Calculated properties

With DFT (r2SCAN), we obtain for a Ca substitutional on Cu (Ca_Cu) (site 2 of 2) in kesterite Cu2ZnGeTe4 (1 in 8) an a-axis lattice constant of 6.146 Å, a length of lattice vector c of 12.05 Å, an average bond length at the dopant site (4 nearest neighbors) of 2.981 Å and a relative change in volume per atom of 4.621 %.